Calculated properties

HISS predicts that the (0001) surface of TaNi3 (R-3m) (19.2 Å film) has a density of electronic states g(E) within roughly 0.2 eV on either side of the Fermi level of 0.249 states/eV per atom.
HSE06 gives the (010) surface of Al$_{2}$Ga$_{3}$N$_{2}$P$_{3}$ (Cm, #8) (slab thickness = 5.3 Å) a mean nearest-neighbor separation of 2.015 Å, a geometric slab thickness excluding atomic radii of 4.274 Å and a minimum interatomic distance of 1.805 Å.
SOGGA gives the (110) surface of Ga$_{6}$NiLa$_{2}$ (Fm$\bar{3}$m, #225) (slab thickness = 9.4 Å) a density of electronic states g(E) within roughly 0.2 eV on either side of the Fermi level of 0.469 states/eV per atom.
r2SCAN predicts that I replacing Se (site 3 of 3) in Cu$_{2}$UBa$_{2}$Se$_{5}$ (C2/m, #12) (1-in-15 replacement) has a M$_{tot}$ per cell of 7 Bohr magnetons and a maximum spin magnetic moment on a single atom of 2.391 Bohr magnetons.
rMS-RPBEl predicts that Y2Au3AgGa4 (P-4m2) has a density of electronic states g(E) within roughly 0.4 eV on either side of the Fermi level of 0.443 states/eV per atom.
LDA predicts that a neutral Y vacancy defect (next to 4 Bi and 2 S) in Bi$_{4}$Y$_{5}$S (I4/m, #87) (30-site supercell) has a density of electronic states g(E) within roughly 0.4 eV on either side of the Fermi level of 0.247 states/eV per atom.
SevenNet-l3i5 (machine-learned potential) gives a neutral O vacancy defect in Tl$_{3}$BO$_{3}$ (P6$_{3}$/m, #176) (28-atom cell, μ$_{i}$ = μ$_{i}$(pure element)) an E$_{f}$ of 3.60 eV.
HSE06 gives the (10-11) surface of Y3Se2 (R-3c) (14.2 Å film) (remark: doubtful: it includes the strain energy of another functional's geometry) a γ$_{surf}$ of 0.82 J/m2.